Relaxed structures from a DFT study of interstitial B near the interface of SiO2 on Si3N4

They can include metastable forms and reference structures, such as a clean host or a free molecule. Learned potentials proposed many of the starting structures, and made any amorphous part.

A periodic cell (BH11N81O75Si97, charge -1), relaxed in r2SCAN:
265
Lattice="11.3 0 0 0 11.3 0 0.0291 0.0511 25.4063" pbc="T T T"
O 6.255 10.14 0.145
O 10.488 10.623 0.235
O 0.809 3.218 0.309
Si 6.853 8.627 0.252
Si 3.187 9.69 0.31
Si 9.258 2.048 0.44
O 8.991 5.898 0.396
N 1.773 6.459 0.354
N 10.687 7.877 0.404
O 4.979 5.911 0.804
N 4.168 8.345 0.824
N 1.636 9.267 0.844
Si 1.609 1.673 0.887
B 10.89 3.013 0.938
Si 6.126 4.793 1.093
N 3.704 11.113 1.116
N 8.074 2.997 1.266
Si 5.447 10.897 1.286
Si 3.484 3.829 1.353
Si 9.978 6.665 1.441
N 6.149 1.036 1.634
O 2.835 2.356 1.643
N 9.092 0.74 1.764
N 5.089 3.556 1.779
N 6.617 7.951 1.828
Si 10.556 11.157 1.799
N 11.166 5.574 2.049
Si 1.497 6.139 1.992
N 0.599 0.994 2.07
Si 7.663 1.527 2.142
N 2.61 4.885 2.336
N 7.12 5.274 2.425
Si 5.019 8.39 2.381
Si 1.275 9.192 2.546
Si 10.834 3.999 2.67
Si 5.441 2.159 2.753
Si 7.944 3.826 2.784
N 10.969 9.823 2.784
N 5.184 10.033 2.802
N 9.145 7.177 2.903
Si 3.747 10.993 2.929
Si 7.411 6.913 2.956
N 1.512 7.568 3.049
H 10.239 9.15 2.996
N 6.993 2.499 3.473
H 3.562 6.94 3.517
N 2.339 10.198 3.5
N 9.435 3.752 3.63
N 4.28 1.237 3.688
N 0.815 3.361 3.658
N 4.383 7.493 3.705
Si 0.707 1.662 3.788
Si 2.235 4.27 3.887
H 9.726 1.828 4.064
N 10.454 1.188 4.356
Si 9.737 6.801 4.55
N 6.801 7.311 4.556
N 2.407 5.715 4.721
Si 1.376 7.028 4.763
N 1.926 1.129 4.896
N 3.318 3.532 5.007
N 11.216 6.368 4.963
Si 3.478 1.878 5.124
N 8.536 5.568 5.078
Si 1.896 10.704 5.108
H 7.459 2.497 5.189
Si 5.239 7.199 5.162
Si 9.137 4.029 5.359
N 0.332 10.383 5.673
Si 10.292 0.303 5.759
N 9.133 7.88 5.809
N 8.127 2.751 5.932
Si 3.291 5.016 5.942
Si 7.797 6.817 5.881
N 4.863 5.667 6.027
H 10.914 5.055 6.219
N 2.023 7.769 6.227
N 3.135 10.192 6.218
N 8.922 10.719 6.293
H 5.603 10.727 6.416
N 10.318 4.265 6.528
N 5.135 8.299 6.559
N 4.182 1.58 6.69
Si 3.446 8.579 6.827
Si 9.268 9.106 6.901
Si 4.327 11.182 6.955
N 10.777 0.887 7.272
N 2.318 5.221 7.388
Si 5.811 5.29 7.431
N 7.032 6.555 7.382
Si 0.366 10.653 7.373
Si 7.522 2.535 7.516
N 6.1 3.568 7.638
Si 1.902 6.857 7.737
N 7.721 9.211 7.816
Si 8.01 10.94 7.77
N 6.832 0.919 7.923
Si 6.385 8.149 7.857
N 10.758 9.317 7.962
N 1.65 0.217 8.141
Si 4.711 2.587 8.089
Si 10.324 3.838 8.143
N 0.646 3.176 8.259
Si 0.562 1.518 8.388
N 3.239 7.741 8.367
N 8.984 2.771 8.475
Si 1.998 4.101 8.626
N 4.254 10.879 8.69
N 3.308 3.131 8.894
N 4.948 5.56 8.87
N 0.652 7.009 8.945
Si 5.699 0.41 9.237
N 8.916 11.24 9.201
Si 0.262 8.645 9.297
Si 2.627 10.995 9.427
N 10.272 4.917 9.492
Si 4.352 7.037 9.462
N 5.682 8.157 9.485
Si 9.436 1.544 9.593
H 5.333 4.999 9.623
N 5.132 1.895 9.721
N 1.719 9.586 9.875
N 11.121 1.319 9.966
H 9.386 4.93 9.976
N 1.732 4.856 10.168
Si 0.28 5.782 10.169
N 6.503 10.693 10.312
Si 3.598 2.327 10.42
N 2.447 1.019 10.668
Si 8.087 11.242 10.683
Si 5.914 9.171 10.844
N 10.922 8.725 10.893
N 8.468 1.649 10.995
H 8.813 7.084 11.031
N 3.898 6.513 11.054
Si 0.681 0.901 11.366
Si 2.946 5.047 11.356
Si 1.194 9.249 11.466
N 3.682 3.497 11.731
N 11.184 6.28 11.818
Si 9.993 7.572 11.757
O 7.085 8.787 11.944
N 4.507 9.202 11.919
N 8.734 10.816 12.246
Si 3.788 7.669 12.32
N 0.968 10.714 12.281
N 2.057 8.045 12.404
Si 9.107 1.23 12.504
N 10.815 1.644 12.606
O 2.244 5.439 12.785
O 5.62 4.762 12.947
Si 1.164 6.64 12.923
Si 7.474 9.985 13.014
N 6.115 11.101 13.052
Si 4.534 3.564 13.275
N 9.634 8.188 13.32
Si 4.642 10.271 13.32
H 10.21 9 13.522
O 3.29 11.148 13.532
O 5.417 2.272 13.63
O 8.058 1.688 13.691
N 4.674 7.081 13.767
Si 1.724 10.777 13.801
Si 6.025 5.99 13.92
O 7.473 6.78 13.895
Si 6.53 1.182 13.979
Si 0.14 1.92 14.149
O 1.196 3.132 14.246
O 0.844 6.906 14.508
Si 8.435 7.968 14.521
O 0.962 0.608 14.631
O 3.612 3.773 14.647
O 1.522 9.458 14.686
N 7.602 9.476 14.666
N 4.876 9.573 14.91
O 10.268 2.17 15.215
O 6.216 5.187 15.33
Si 4.535 7.946 15.257
O 6.42 0.561 15.494
Si 2.265 3.319 15.465
Si 1.538 8.043 15.453
Si 6.31 10.22 15.65
O 3.06 7.659 15.834
O 9.136 7.762 15.962
O 2.451 1.894 16.281
O 5.637 7.416 16.355
O 1.554 4.381 16.524
Si 6.337 5.982 16.729
Si 10.259 1.983 16.813
O 10.516 5.786 16.849
O 0.824 8.248 16.881
O 8.768 1.535 17.176
Si 9.315 6.792 17.24
O 0.11 0.958 17.276
O 7.832 6.112 17.349
O 6.163 9.987 17.263
Si 1.717 0.902 17.398
Si 0.217 4.665 17.453
O 1.998 10.575 17.497
O 10.591 3.357 17.559
O 5.475 5.122 17.752
Si 1.233 9.253 18.104
O 4.68 2.797 18.455
Si 7.988 1.795 18.559
O 7.287 3.258 18.582
Si 5.843 10.783 18.649
O 6.847 0.713 18.735
O 9.682 7.516 18.655
O 11.105 9.716 18.727
O 4.388 0.171 18.818
O 2.265 1.567 18.772
Si 5.812 3.915 18.762
O 0.546 5.089 18.963
Si 3.822 1.647 19.215
O 2.094 8.382 19.198
Si 9.999 8.849 19.541
O 9.066 1.516 19.721
O 8.58 9.578 19.781
O 6.056 9.838 19.955
O 5.775 4.636 20.198
O 3.838 6.539 20.214
Si 2.511 7.453 20.49
Si 0.756 4.949 20.565
O 1.878 3.803 20.725
O 3.896 2.088 20.764
Si 7.395 9.84 20.875
O 1.321 6.433 20.959
O 10.64 8.726 21.035
Si 4.846 5.604 21.105
Si 9.004 0.987 21.251
O 10.708 4.489 21.393
O 7.697 11.325 21.508
O 10.276 0.047 21.573
Si 3.114 3.242 21.607
O 2.902 8.445 21.72
O 4.022 4.533 21.997
O 5.799 6.548 21.983
O 7.292 8.709 22.029
O 9.011 2.387 22.063
Si 10.862 9.942 22.122
O 1.137 10.244 22.359
Si 10.088 3.504 22.565
O 2.626 2.508 22.92
Si 6.817 7.401 22.895
Si 2.197 9.182 22.967
O 11.258 2.615 23.217
O 8.106 6.484 23.286
O 10.112 9.438 23.455
O 1.479 4.625 23.673
O 9.315 4.294 23.762
O 1.264 8.123 23.774
Si 1.393 2.872 23.924
O 3.665 6.531 24.014
O 3.236 9.787 24.064
N 6.101 7.777 24.403
Si 8.321 5.371 24.461
H 8.8 1.555 24.566
Si 2.51 5.485 24.574
O 1.697 1.354 24.754
O 6.895 4.792 25.008
Si 4.689 7.147 25.141
Si 9.941 9.275 25.052
O 3.331 4.216 25.203
O 8.415 8.919 25.325
Si 1.048 7.966 25.369

A periodic cell (BH11N81O75Si97, charge -1), relaxed in r2SCAN:
265
Lattice="11.3 0 0 0 11.3 0 0.0291 0.0511 25.4063" pbc="T T T"
O 6.308 10.111 0.135
Si 6.872 8.599 0.244
N 1.803 6.489 0.333
Si 3.235 9.737 0.309
O 9.09 5.85 0.352
N 10.723 7.893 0.437
B 9.812 2.73 0.519
O 10.371 10.615 0.47
O 5.007 5.912 0.754
N 4.186 8.357 0.828
O 11.066 3.159 0.865
N 1.683 9.291 0.853
Si 0.997 2.057 1.044
Si 6.116 4.786 1.073
N 3.803 11.151 1.073
Si 3.443 3.774 1.308
Si 5.544 10.927 1.266
N 8.634 2.86 1.355
Si 10.043 6.627 1.415
N 6.277 1.063 1.56
O 2.458 2.519 1.623
N 5.072 3.5 1.69
N 6.638 7.918 1.824
N 11.255 5.56 2.021
Si 1.578 6.147 1.962
Si 7.894 1.361 2.072
Si 10.435 11.084 2.063
N 0.442 0.996 2.247
N 2.747 4.952 2.324
N 7.18 5.205 2.373
Si 5.061 8.426 2.378
N 8.938 0.228 2.598
Si 1.35 9.201 2.564
Si 5.584 2.159 2.68
Si 8.116 3.789 2.752
N 5.238 10.066 2.786
Si 7.418 6.86 2.933
N 9.162 7.076 2.902
N 11.07 9.73 2.917
Si 3.798 11.045 2.868
N 1.57 7.551 3.072
H 10.36 9.037 3.118
N 7.125 2.523 3.344
Si 11.013 4.648 3.45
H 3.555 7.047 3.503
N 2.413 10.227 3.487
N 4.334 1.291 3.614
N 9.534 3.888 3.713
N 4.43 7.505 3.698
N 0.909 3.472 3.764
H 9.704 1.212 3.85
Si 0.649 1.756 3.859
Si 2.417 4.264 3.851
Si 9.674 6.71 4.547
N 10.438 1.407 4.568
N 6.842 7.308 4.57
N 2.454 5.687 4.74
N 11.196 6.031 4.653
Si 1.376 6.936 4.72
N 1.956 1.172 4.892
N 3.461 3.535 4.998
Si 3.539 1.871 5.081
Si 1.904 10.743 5.074
H 7.43 2.435 5.176
N 8.496 5.53 5.166
Si 5.262 7.196 5.157
Si 9.075 3.965 5.418
N 0.358 10.404 5.693
Si 10.31 0.323 5.807
N 9.266 7.785 5.85
N 8.054 2.707 5.949
Si 7.807 6.815 5.93
Si 3.331 4.988 5.967
N 4.886 5.667 6.045
N 1.882 7.71 6.218
N 3.098 10.155 6.218
H 10.931 4.906 6.319
N 8.951 10.684 6.298
H 5.582 10.684 6.412
N 10.246 4.214 6.61
N 5.094 8.277 6.556
N 4.191 1.54 6.68
Si 3.381 8.536 6.788
Si 9.312 9.082 6.899
Si 4.306 11.137 6.953
N 10.768 0.841 7.347
N 2.299 5.172 7.384
Si 5.814 5.268 7.448
N 7.025 6.552 7.417
Si 0.393 10.629 7.388
Si 7.489 2.487 7.537
N 6.083 3.542 7.67
Si 1.855 6.801 7.741
N 7.719 9.164 7.769
Si 8.01 10.896 7.757
N 6.823 0.866 7.927
Si 6.353 8.137 7.856
N 10.785 9.281 7.969
Si 4.695 2.545 8.084
N 1.668 0.197 8.166
Si 10.288 3.777 8.218
N 0.623 3.145 8.298
N 3.193 7.699 8.328
Si 0.569 1.483 8.429
N 8.95 2.713 8.505
Si 1.985 4.063 8.64
N 4.249 10.837 8.692
N 3.295 3.09 8.895
N 4.923 5.543 8.869
N 0.62 6.955 8.961
Si 5.691 0.368 9.236
N 8.902 11.171 9.206
Si 0.267 8.607 9.314
Si 4.317 7.021 9.446
Si 2.636 10.958 9.444
N 5.639 8.149 9.477
Si 9.432 1.47 9.596
N 10.252 4.852 9.566
H 5.292 4.984 9.629
N 5.123 1.854 9.717
N 1.728 9.544 9.892
N 11.117 1.267 9.993
H 9.366 4.895 10.05
N 1.729 4.823 10.182
Si 0.268 5.734 10.204
N 6.489 10.655 10.318
Si 3.6 2.295 10.424
N 2.45 0.988 10.689
Si 8.075 11.187 10.688
Si 5.887 9.144 10.85
N 10.928 8.69 10.909
N 8.466 1.587 11.001
N 3.88 6.502 11.046
H 8.816 7.056 11.059
Si 0.684 0.862 11.386
Si 2.948 5.024 11.361
Si 1.199 9.215 11.483
N 3.708 3.484 11.72
N 11.185 6.248 11.848
Si 9.999 7.545 11.781
O 7.055 8.742 11.948
N 4.484 9.187 11.926
N 8.726 10.755 12.247
Si 3.784 7.646 12.327
N 0.973 10.678 12.3
N 2.055 8.014 12.425
Si 9.11 1.169 12.507
N 10.809 1.594 12.615
O 2.254 5.413 12.796
O 5.659 4.753 12.935
Si 1.17 6.61 12.946
Si 7.455 9.943 13.013
N 6.108 11.072 13.054
Si 4.576 3.55 13.252
N 9.65 8.169 13.341
Si 4.627 10.257 13.328
H 10.209 8.999 13.522
O 5.459 2.258 13.605
O 3.282 11.145 13.555
O 8.084 1.625 13.711
N 4.686 7.057 13.765
Si 1.72 10.752 13.825
Si 6.047 5.975 13.924
O 7.497 6.764 13.916
Si 6.542 1.149 13.979
Si 0.157 1.896 14.139
O 1.283 3.047 14.142
O 0.854 6.876 14.531
Si 8.45 7.959 14.543
O 3.66 3.759 14.625
O 0.917 0.557 14.659
O 1.547 9.425 14.701
N 7.595 9.453 14.666
N 4.866 9.551 14.911
O 10.335 2.274 15.22
O 6.233 5.169 15.334
Si 4.541 7.921 15.256
Si 2.297 3.288 15.397
O 6.409 0.536 15.495
Si 1.552 8.015 15.473
Si 6.304 10.193 15.646
O 3.073 7.619 15.846
O 9.15 7.789 15.991
O 2.463 1.878 16.243
O 5.659 7.406 16.344
O 1.546 4.363 16.406
Si 6.364 5.977 16.726
Si 10.287 2.034 16.812
O 10.526 5.794 16.828
O 0.838 8.239 16.899
O 8.78 1.599 17.12
O 0.111 0.978 17.269
Si 9.339 6.802 17.257
O 6.17 9.952 17.255
Si 1.72 0.905 17.371
Si 0.262 4.684 17.39
O 7.857 6.115 17.351
O 1.99 10.581 17.482
O 10.638 3.383 17.601
O 5.504 5.133 17.761
Si 1.248 9.258 18.111
O 4.712 2.798 18.396
Si 8.008 1.792 18.519
O 7.312 3.256 18.599
Si 5.858 10.779 18.622
O 6.864 0.71 18.667
O 2.287 1.583 18.734
O 9.716 7.506 18.684
O 4.402 0.171 18.77
Si 5.834 3.913 18.754
O 11.131 9.702 18.768
O 0.721 5.151 18.85
Si 3.849 1.651 19.153
O 2.147 8.413 19.19
O 9.107 1.458 19.647
Si 10.013 8.847 19.582
O 8.584 9.57 19.774
O 6.062 9.859 19.943
O 5.771 4.617 20.197
O 3.863 6.551 20.205
Si 0.801 4.995 20.46
Si 2.549 7.482 20.481
O 3.94 2.104 20.699
O 1.893 3.828 20.709
O 1.346 6.464 20.924
Si 7.401 9.857 20.866
Si 4.863 5.611 21.098
O 10.613 8.761 21.099
Si 9.018 1.005 21.201
O 10.688 4.568 21.174
O 7.706 0.054 21.466
Si 3.154 3.243 21.541
O 10.281 0.084 21.598
O 2.924 8.464 21.719
O 8.996 2.455 21.928
O 4.025 4.538 21.987
O 5.816 6.556 21.964
O 7.285 8.737 22.025
Si 10.873 9.989 22.174
O 1.162 10.275 22.35
Si 10.076 3.601 22.37
O 2.658 2.466 22.843
O 11.299 2.698 22.887
Si 6.808 7.429 22.892
Si 2.216 9.207 22.965
O 8.087 6.526 23.302
O 9.4 4.454 23.557
O 10.189 9.561 23.563
Si 1.369 2.932 23.681
O 1.425 4.621 23.733
O 1.282 8.152 23.774
O 3.665 6.536 23.988
H 7.789 2.59 24.126
O 3.255 9.818 24.056
Si 8.377 5.374 24.421
N 6.079 7.792 24.385
Si 2.521 5.501 24.572
Si 8.578 1.621 24.944
O 1.369 1.853 24.89
O 6.995 4.729 25.048
Si 4.682 7.168 25.129
Si 9.934 9.313 25.148
O 3.327 4.225 25.17
O 8.432 8.794 25.274
Si 1.072 8.01 25.374

A periodic cell (BH11N81O75Si97, net moment 1 μB), relaxed in r2SCAN:
265
Lattice="11.3 0 0 0 11.3 0 0.0291 0.0511 25.4063" pbc="T T T"
O 6.278 10.14 0.138
Si 6.877 8.632 0.238
O 8.939 5.993 0.343
N 1.737 6.397 0.297
Si 3.223 9.681 0.294
O 10.442 10.672 0.276
N 10.715 7.895 0.424
O 0.932 3.569 0.721
O 5.083 5.881 0.793
N 4.179 8.308 0.816
N 1.668 9.233 0.831
Si 9.624 2.671 0.877
Si 1.489 2.038 0.974
B 10.983 4.028 1.11
Si 6.252 4.752 1.081
N 3.762 11.096 1.092
Si 3.598 3.828 1.322
Si 5.495 10.897 1.297
N 8.056 3.176 1.35
Si 9.942 6.688 1.39
N 6.239 1.021 1.654
O 2.907 2.388 1.665
N 5.181 3.534 1.772
N 6.638 7.982 1.829
Si 10.608 11.284 1.796
N 9.275 1.045 1.887
N 11.114 5.381 1.923
Si 1.542 6.087 1.926
N 0.654 1.083 2.1
Si 7.735 1.618 2.091
N 2.744 4.935 2.319
Si 5.024 8.391 2.366
N 7.116 5.329 2.493
Si 1.254 9.195 2.516
Si 5.5 2.138 2.773
N 10.982 9.899 2.77
N 5.189 10.023 2.811
Si 7.938 3.901 2.93
N 9.161 7.15 2.907
H 10.222 9.244 2.928
Si 3.745 10.985 2.892
Si 7.391 6.963 2.972
N 1.38 7.506 3.014
H 3.701 6.772 3.446
N 7.032 2.506 3.514
Si 10.935 4.557 3.5
N 2.34 10.165 3.479
N 4.309 1.213 3.676
N 4.397 7.464 3.685
Si 0.704 1.723 3.786
N 0.896 3.443 3.754
N 9.444 3.822 3.795
Si 2.403 4.243 3.841
H 9.704 1.742 3.984
N 10.482 1.285 4.433
Si 9.651 6.721 4.539
N 11.148 5.972 4.601
N 6.831 7.418 4.603
N 2.425 5.673 4.715
Si 1.331 6.903 4.695
N 1.936 1.135 4.869
N 3.438 3.516 4.989
Si 3.507 1.846 5.108
N 8.427 5.563 5.128
Si 1.864 10.707 5.07
H 7.438 2.431 5.226
Si 5.242 7.213 5.161
Si 9.013 4.024 5.508
N 0.309 10.392 5.665
Si 10.281 0.312 5.765
Si 7.786 6.861 5.94
N 9.284 7.774 5.859
N 8.068 2.703 6.001
Si 3.307 4.984 5.956
N 4.868 5.663 6.017
N 1.826 7.692 6.188
N 3.056 10.14 6.21
N 8.914 10.686 6.267
H 10.819 5.05 6.429
H 5.539 10.68 6.402
N 5.046 8.277 6.554
N 4.147 1.529 6.693
N 10.148 4.343 6.703
Si 3.332 8.52 6.779
Si 9.294 9.09 6.896
Si 4.265 11.123 6.958
N 10.738 0.856 7.298
N 2.265 5.162 7.361
Si 5.785 5.269 7.438
N 6.995 6.558 7.409
Si 0.353 10.638 7.37
Si 7.457 2.486 7.577
N 6.05 3.541 7.663
Si 1.804 6.787 7.727
N 7.686 9.162 7.739
Si 7.974 10.9 7.745
N 6.786 0.865 7.922
Si 6.314 8.141 7.856
N 10.754 9.291 7.956
N 1.626 0.203 8.146
Si 4.659 2.543 8.091
N 0.574 3.157 8.284
Si 10.24 3.797 8.281
N 3.141 7.687 8.309
Si 0.524 1.491 8.41
N 8.919 2.713 8.534
Si 1.948 4.063 8.633
N 4.208 10.828 8.688
N 4.882 5.547 8.846
N 3.256 3.088 8.889
N 0.563 6.943 8.936
Si 5.652 0.36 9.235
N 8.87 11.166 9.19
Si 0.231 8.602 9.303
Si 4.274 7.021 9.436
Si 2.591 10.958 9.435
N 5.596 8.152 9.463
Si 9.399 1.459 9.607
N 10.209 4.854 9.628
H 5.247 4.988 9.609
N 5.085 1.848 9.71
N 1.69 9.538 9.872
N 11.084 1.26 9.975
N 1.704 4.835 10.167
H 9.383 4.79 10.205
Si 0.24 5.74 10.217
N 6.46 10.643 10.299
Si 3.56 2.293 10.423
N 2.41 0.985 10.673
Si 8.045 11.172 10.681
Si 5.852 9.138 10.848
N 10.895 8.682 10.894
N 8.429 1.572 10.999
N 3.851 6.501 11.034
H 8.787 7.045 11.057
Si 0.648 0.856 11.38
Si 2.922 5.023 11.356
Si 1.167 9.208 11.472
N 3.672 3.479 11.712
Si 9.967 7.541 11.778
N 11.162 6.252 11.852
O 7.028 8.736 11.933
N 4.453 9.187 11.915
N 8.702 10.742 12.234
Si 3.757 7.645 12.321
N 0.945 10.672 12.285
N 2.028 8.011 12.409
Si 9.081 1.156 12.505
N 10.781 1.591 12.603
O 2.228 5.411 12.787
O 5.617 4.75 12.921
Si 1.147 6.61 12.947
Si 7.428 9.934 13.005
N 6.085 11.068 13.037
Si 4.542 3.545 13.251
N 9.622 8.169 13.331
Si 4.603 10.257 13.322
H 10.187 8.991 13.524
O 3.257 11.144 13.534
O 5.427 2.253 13.59
O 8.054 1.62 13.7
N 4.66 7.06 13.751
Si 1.697 10.746 13.812
Si 6.017 5.971 13.91
O 7.468 6.758 13.898
Si 6.512 1.145 13.968
Si 0.122 1.889 14.137
O 1.231 3.057 14.161
O 0.836 6.873 14.528
Si 8.422 7.95 14.531
O 0.895 0.553 14.64
O 3.621 3.752 14.616
O 1.531 9.419 14.688
N 7.569 9.445 14.654
N 4.843 9.555 14.904
O 10.284 2.225 15.212
Si 4.521 7.923 15.246
O 6.199 5.165 15.318
Si 2.265 3.281 15.406
O 6.384 0.533 15.482
Si 1.536 8.013 15.469
Si 6.287 10.191 15.638
O 3.057 7.617 15.84
O 9.133 7.777 15.97
O 2.449 1.86 16.226
O 5.65 7.412 16.322
O 1.528 4.345 16.437
Si 6.344 5.978 16.707
Si 10.262 2.003 16.809
O 10.515 5.787 16.822
O 0.82 8.232 16.89
O 8.771 1.543 17.154
Si 9.319 6.79 17.235
O 6.182 9.953 17.248
O 0.105 0.969 17.264
O 7.84 6.101 17.323
Si 1.712 0.894 17.363
Si 0.226 4.664 17.402
O 1.982 10.569 17.477
O 10.592 3.367 17.577
O 5.481 5.151 17.751
Si 1.229 9.251 18.101
O 4.706 2.803 18.336
Si 7.996 1.796 18.54
O 7.3 3.261 18.565
Si 5.854 10.778 18.611
O 4.397 0.168 18.719
O 6.857 0.71 18.708
O 2.286 1.58 18.719
Si 5.822 3.917 18.723
O 9.683 7.506 18.657
O 11.106 9.708 18.735
O 0.634 5.116 18.884
Si 3.857 1.652 19.102
O 2.11 8.394 19.189
Si 9.991 8.845 19.541
O 9.075 1.516 19.704
O 8.572 9.579 19.769
O 6.043 9.858 19.936
O 5.769 4.612 20.174
O 3.855 6.539 20.191
Si 0.789 4.956 20.486
Si 2.53 7.455 20.467
O 3.987 2.111 20.643
O 1.904 3.8 20.677
O 1.343 6.429 20.931
Si 7.384 9.863 20.852
O 10.62 8.734 21.046
Si 4.859 5.6 21.078
Si 9.002 1 21.237
O 10.716 4.505 21.274
O 7.692 0.043 21.488
Si 3.175 3.224 21.493
O 10.271 0.059 21.585
O 2.918 8.438 21.707
O 9.002 2.406 22.045
O 4.03 4.522 21.97
O 5.798 6.546 21.969
O 7.265 8.743 22.015
Si 10.863 9.953 22.121
O 1.144 10.243 22.353
Si 10.092 3.544 22.465
O 2.687 2.389 22.761
Si 6.813 7.425 22.861
Si 2.209 9.178 22.946
O 11.305 2.659 23.048
O 8.118 6.531 23.228
O 10.149 9.46 23.484
O 9.368 4.391 23.645
O 1.567 4.554 23.642
Si 1.461 2.858 23.682
O 1.281 8.108 23.754
O 3.698 6.521 24.024
O 3.243 9.783 24.051
Si 8.348 5.405 24.379
N 6.129 7.78 24.394
Si 2.578 5.437 24.553
O 1.588 1.678 24.832
H 9.824 2.075 24.97
O 6.954 4.784 24.957
Si 4.745 7.115 25.145
Si 9.96 9.316 25.075
O 3.447 4.212 25.174
Si 1.067 7.951 25.341
O 8.447 8.922 25.355
